An ordered monolayer of the carboxylic acid C3H6O2 (R-COOH → RCOO* + ½ H2, R = ethyl) on bare Co(0001) (5.44 molecules per nm², 2 per cell) was studied in BEEF-vdW on rev-vdW-DF2 geometries (remark: this kind of calculation missed its lab check; such changes were mostly too negative), where its ΔWF upon coating equals -1.42 eV.

a germanium dangling bond with two O back-bonds and one Ge back-bond near the GeO₂/Ge(001) interface (model no. 2) (1.1 Å into the amorphous GeO2 from interface 1, total charge +1, reaction: Ge-H + H on an anion → bare Ge + H2) was studied in r2SCAN (remark: one path at one site in one model; the bonds that change differ from those named; only H's modes are counted; not checked against measurements), where its ΔE_ZPE‡ (forward, H) equals -0.133 eV, its zero-point vibrational energy (ZPVE) correction to the forward barrier height, deuterium case equals -0.094 eV, its zero-point vibrational energy correction to the reverse activation barrier, ordinary hydrogen (¹H) equals 0.018 eV, its zero-point contribution to the barrier of the back reaction with deuterium equals 0.013 eV, its ZPE correction to the reaction energy (H) equals -0.151 eV and its difference in zero-point energy between products and reactants, with deuterium equals -0.107 eV.

Within r2SCAN + one-dimensional multiphonon theory with HSE06 coupling, the (V_Ga–F_N) defect complex in hexagonal GaN (spin state with total moment 2 μB for defect charge +1 and 1 μB for defect charge 0) (remark: the spin is unsure; such values missed their lab check badly, and real capture can be far faster) is found to have a hole capture cross section by direct multiphonon emission at 300 K for the defect in charge state 0 of 6.4e-16 cm².

Within transition-state theory on optB88-vdW//r2SCAN+rVV10, the reaction O-H* + Ru(tmm)(CO)3 → O-Ru(CO)3(tmm·H)* (Ru(tmm)(CO)3 = tricarbonyl(trimethylenemethane)ruthenium) on amorphous MoO₃ with an OH density of 4.1 nm⁻², as a model of native Mo oxide (in-plane cell area 1.46 nm², pressure of the gas 10 Pa) (remark: r2SCAN+rVV10 missed its lab check on sticking probabilities; one patch of a glass that a learned potential made) is found to have an Arrhenius activation energy for reaction from the adsorbed state (250 °C) of 0.82 eV, a lg(k/s⁻¹) for the reaction starting from the adsorbed state, 250 °C of 5.0, a log10 kr (reverse reaction, kr in s⁻¹) at 250 °C of 0.4 and a log10 of the forward rate per site in s⁻¹ at 250 °C, ignoring the reverse reaction of -0.4.

Within r2SCAN, ZrCuGeAs [No. 129] (relaxed using the r2SCAN functional) is found to have a product of bulk resistivity and electron mean free path for current along a, with constant mean free path of 29.1 ×10⁻¹⁶ Ω m², a resistivity–mean free path product for transport along c, constant-λ approximation of 85.0 ×10⁻¹⁶ Ω m² and a ρλ (constant λ, from direction-averaged σ) of 37.2 ×10⁻¹⁶ Ω m².

Within HSE06 on r2SCAN geometries, an In atom (neighbours O at 2.13, 2.14, 2.18, 2.20, 2.20 and 2.26 Å; nearest metal Ga at 3.04 Å; 3.17 Å from the defect) at interstitial H (charge +1; as a hydroxyl; nearest metals Ga at 2.4 Å, In at 2.7 Å, Ga at 2.8 Å, In at 2.8 Å and In at 2.8 Å) in amorphous mixed oxide of indium, gallium and zinc in the atomic proportions 4:2:3 (remark: such values missed their lab check, which had only other elements; a learned potential made the glass; the sign means little, as η is near 1) is found to have a quadrupole coupling constant C_Q of ¹¹⁵In of -42 MHz and an EFG asymmetry parameter η of 0.87.

Within scalar-relativistic Hartree-Fock, a two-atom system of uncharged N and Y in free space (lowest state found, impact parameter b = 0, vs. Ecm) (remark: not checked against measurements) is found to have a r_min(E = 3 eV) of 1.436 Å, a r_min(E = 10 eV) of 1.253 Å, a r_min(E = 30 eV) of 1.060 Å, a r_min(E = 100 eV) of 0.837 Å, a r_min(E = 300 eV) of 0.628 Å and a r_min(E = 1000 eV) of 0.4144 Å.

Within ωB97M-V/SMD//B3LYP-D4, Si–Si bond rupture in aqueous medium with OH⁻ as the etching species (silicon represented by the cluster SiH₂(OH)–SiH₂OH) (associative pathway, 3 additional explicit waters, etchant concentration 1 mol/L) (remark: this method missed its lab check) is found to have an electronic energy of the pre-reaction complex with respect to the separated reactants of -88.4 kJ mol⁻¹, a ΔEel(separated reactants → TS1, Si–O formation + H transfer) of -42.2 kJ mol⁻¹, an electronic energy of INT1 (adduct) relative to the isolated reactants of -70.9 kJ mol⁻¹, an Eel(TS2, Si–Si breaking) − Eel(separated reactants) of -49.0 kJ mol⁻¹, an electronic energy of the second intermediate (bond cleaved, new group on the central atom) relative to the separated reactants of -75.2 kJ mol⁻¹ and a ΔE(TS3, H transfer) relative to isolated reactants of -66.8 kJ mol⁻¹.

Within LDA, t-phase Hf₀.₅Zr₀.₅O₂ (space group P42/nmc) with 3.12 cation% C (unstressed, disorder represented by a single Zr₁₆Hf₁₅CO₆₄ quasirandom cell) (remark: the same calculation in r2SCAN+rVV10 missed its lab check) is found to have an average clamped static dielectric constant of 38.3, a smallest principal component of the clamped static dielectric tensor of 22.6, an intermediate principal component of the static permittivity tensor (clamped) of 40.6 and a highest principal component of the static clamped-strain permittivity of 51.6.

Within ωB97X-D3(BJ), gaseous Ru(allyl)(CO)⁻ (singlet, anion of: (allyl)(carbonyl)ruthenium) (remark: a ground state's spin is unsure) is found to have a net atomic charge of ruthenium in the Hirshfeld scheme of 0.04 e, an allyl Hirshfeld charge of -0.59 e and a net Hirshfeld charge on coordinated CO of -0.44 e.

Within PBEsol on HSE06 geometries, the Feᵢ defect in β-Si₃N₄ (charge 0, spin 1, about S6 symmetry, nucleus: N with 3 Si at 1.74 to 1.75 Å, 2.48 Å from the atom with the most spin, mean of 6 alike) is found to have an isotropic hyperfine parameter A_iso of ¹⁴N of 2.63 MHz, a dipolar hyperfine coupling T of ¹⁴N (A∥ = A_iso + 2T) of 0.77 MHz, a ¹⁴N nuclear quadrupole coupling constant of -1.46 MHz and a ∫(ρ↑ − ρ↓) dV over the atom's Voronoi cell of 0.011 electrons.

A Zn atom (bonded to 4 O; 3.22 Å from the defect) at an O vacancy (charge 0; the missing O was bonded to 1 In and 3 Zn; nearest metals Zn at 1.7 Å, In at 1.9 Å, Zn at 2.1 Å, Zn at 2.4 Å and Zn at 3.2 Å) in amorphous indium zinc oxide with an atomic In:Zn ratio of 1:3 was studied in r2SCAN (remark: such values missed their lab check; a learned potential made the glass; it may ionize in a larger cell), where its ⁶⁷Zn quadrupolar coupling constant C_Q equals -20.9 MHz and its EFG asymmetry parameter η equals 0.88.

A vacancy of O next to a vacancy of O in HfZrO4 [Pc] (polar orthorhombic phase, Hf and Zr in alternate (001) planes, charge +1, spin 1/2, on the O site with 1 Hf and 2 Zr at a mean 2.11 Å and the O site with 2 Hf and 2 Zr at a mean 2.19 Å, about C1 symmetry, nucleus: Hf with 6 O at 2.03 to 2.24 Å, 3.91 Å from the atom with the most spin) was studied in HSE06 (remark: the isotropic part lacks core polarization), where its ¹⁷⁷Hf isotropic hyperfine parameter a_iso equals 86.9 MHz and its ¹⁷⁷Hf anisotropic hyperfine parameter b (A∥ = a + 2b) equals 7.47 MHz.

Within HSE06 on r2SCAN+rVV10 geometries, wurtzite AlN with Be on 16.7% of the cation sites and Hf on 16.7% of the cation sites (stress-free, one quasi-random Al32Be8Hf8N48 cell, uniform polarization reversal through the layered hexagonal structure) (remark: not checked against measurements) is found to have a ΔEsw (switching barrier) of 160.5 meV per formula unit.

The etch step *RuBr + *Br → RuBr2(g) (the Ru is an adatom, and takes Br from the terrace) on (0001) surface of ruthenium carrying 4.0 Br per nm² on the terrace (periodic surface cell, 1.01 nm² in area) was studied in RPBE//r2SCAN+rVV10 (remark: not checked against measurements), where its surface reaction energy before product desorption equals 0.34 eV and its ΔE_rxn with the product adsorbed in its lowest-energy form found equals 0.17 eV.

gaseous WClBr2 (name: dibromochlorotungsten) was studied in B2GP-PLYP-D3(BJ)//ωB97X-D3(BJ) (remark: the doublet is spin-contaminated, so the true gap may differ much), where its electronic energy difference E(doublet) − E(quartet) equals 0.53 eV.